Within HSE06 hybrid DFT, NaInSe2 [R-3m] is found to have a computed minimum vertical gap between the valence and conduction bands of 2.11 eV.
Within HSE06 hybrid DFT, LiBaBi [P-62m] is found to have a computed minimum vertical gap between the valence and conduction bands of 1.02 eV.
Within r2SCAN+rVV10, Y₃BiO₄Br₄ [P4mm, tetragonal] is found to have a computed minimum vertical gap between the valence and conduction bands of 3.43 eV.
Within HSE06 hybrid DFT, Li₂PtAs₂ (lithium platinum arsenide) [P2₁/c, monoclinic] is found to have a computed minimum vertical gap between the valence and conduction bands of 0.32 eV.
BaZrS₃ (barium zirconium trisulfide) [Cmc2₁, orthorhombic] was studied in HSE06 hybrid DFT, where its computed minimum vertical gap between the valence and conduction bands equals 0.76 eV. Measurements on BaZrS3 (perovskite, Pnma) find a band gap of 1.73 eV (direct, UV-Vis and photoluminescence).
NaCrGe₂O₆ pyroxene was studied in r2SCAN meta-GGA, where its computed minimum vertical gap between the valence and conduction bands equals 2.67 eV.
BaPdS2 [Cmcm] was studied in r2SCAN meta-GGA, where its computed minimum vertical gap between the valence and conduction bands equals 0.43 eV.
Within r2SCAN meta-GGA, Ra₂BaUO₆ (radium barium uranium oxide) [Fm-3m, cubic] is found to have a computed minimum vertical gap between the valence and conduction bands of 2.34 eV.
RbNaIn₂Te₄ (rubidium sodium indium telluride) [R-3m, rhombohedral] was studied in HSE06 hybrid DFT, where its computed minimum vertical gap between the valence and conduction bands equals 1.10 eV.
CoB2O4 [I-4] was studied in r2SCAN meta-GGA, where its computed minimum vertical gap between the valence and conduction bands equals 2.21 eV.
LiCdI₃ (lithium cadmium iodide) [P-3m1, trigonal] was studied in HSE06 hybrid DFT, where its computed minimum vertical gap between the valence and conduction bands equals 2.42 eV.
Within HSEsol, SrAgAs (strontium silver arsenide) [P6₃/mmc, hexagonal] is found to have a computed minimum vertical gap between the valence and conduction bands of 0.40 eV, a calculated density of 6.21 g/cc and an E_hull (compound itself excluded from the hull) of -89 meV per atom.
Within r2SCAN meta-GGA, Ca₂Hf₃O₈ (calcium hafnium oxide) [C2/m, monoclinic] is found to have a computed minimum vertical gap between the valence and conduction bands of 4.87 eV.
Within r2SCAN meta-GGA, KLaNbMoO6 [C2/m] is found to have a computed minimum vertical gap between the valence and conduction bands of 0.78 eV.
Within r2SCAN meta-GGA, 1T-manganese disulphide [P-3m1, trigonal] is found to have a computed minimum vertical gap between the valence and conduction bands of 0.87 eV.
Within HSE06 hybrid DFT, CsBe₂Br₂F₃ [P-3m1, trigonal] is found to have a computed minimum vertical gap between the valence and conduction bands of 6.13 eV, a calculated density of 2.87 g/cc and an E_hull (compound itself excluded from the hull) of 33 meV per atom.
CsCaZrF7 [Cmcm] was studied in HSE06 hybrid DFT, where its computed minimum vertical gap between the valence and conduction bands equals 8.41 eV.
RbLaBr4 [R-3m] was studied in HSEsol, where its computed minimum vertical gap between the valence and conduction bands equals 5.20 eV, its calculated density equals 4.20 g/cc and its E_hull (compound itself excluded from the hull) equals 56 meV per atom.
Within HSE06 hybrid DFT, PdCl₂ (palladous chloride) [R-3m, rhombohedral] is found to have a computed minimum vertical gap between the valence and conduction bands of 2.50 eV.
K₂InCl₃ (potassium indium chloride) [Cmmm, orthorhombic] was studied in HSE06 hybrid DFT, where its computed minimum vertical gap between the valence and conduction bands equals 4.25 eV.
CsTlCl2 [Fm-3m] was studied in HSEsol, where its computed minimum vertical gap between the valence and conduction bands equals 5.07 eV, its computed E_g (with SOC) equals 4.45 eV, its calculated density equals 5.57 g/cc and its E_hull (compound itself excluded from the hull) equals 36 meV per atom.
Within r2SCAN meta-GGA, BaV₂N₄ (barium vanadium nitride) [I-4, tetragonal] is found to have a computed minimum vertical gap between the valence and conduction bands of 1.26 eV.
Within HSE06 hybrid DFT, W₃O₄Cl₈ [P1, triclinic] is found to have a computed minimum vertical gap between the valence and conduction bands of 1.34 eV.
K₂PtTe₂ (potassium platinum telluride) [Immm, orthorhombic] was studied in HSE06 hybrid DFT, where its computed minimum vertical gap between the valence and conduction bands equals 2.19 eV, its calculated density equals 5.33 g/cc and its E_hull (compound itself excluded from the hull) equals -53 meV per atom.